DFT results

[Ru(C3H6NO3)(H2O)4]2+ cation in aqueous media, octahedral, doublet, ligand bound by 1 amine N and 1 carboxyl O, protonated at alcohol O; ligand, in any protonation state: L-serinate by B3LYP-D4/C-PCM with no outer waters -> maximum harmonic frequency ω_max 3794 cm^-1
GeSi3 (P-4m2, #115), substitutional Cr on the Ge site (CrGe), chemically ordered alloy by DD-RSH-CAM (remark: may be too deep; less sure for a partly filled d or f shell; this method missed its lab check) -> (0/1-) CTL above the VBM 0.61 eV, (0/1-) CTL below the CBM 0.29 eV
Si–Si bond-breaking reaction between HF2⁻ and Si(GeH3)2(OH)-SiH3, a cluster model for SiGe, in water, associative pathway, 3 additional explicit waters, etchant concentration 1 mol/L by ωB97M-V/C-PCM//B3LYP-D4 (remark: this method missed its lab check; the vibrations don't confirm a saddle) -> ΔG‡ for H transfer via TS3 measured from the separated reactants at 25 °C 68.2 kJ mol⁻¹
CrB-type AlZr (Cmcm, #63), monocrystalline with (010) top facet, current flow in the plane of that facet and normal to [100], zero surface specularity by r2SCAN + a Boltzmann size-effect model (remark: not checked against measurements; its bulk resistivity comes from a calculation that missed its lab check) -> square-wire resistivity at 295 K and 5 nm linewidth 70.4 μΩ-cm, square-wire resistivity at 295 K and 10 nm linewidth 56.6 μΩ-cm, square-wire resistivity at 295 K and 20 nm linewidth 49.3 μΩ-cm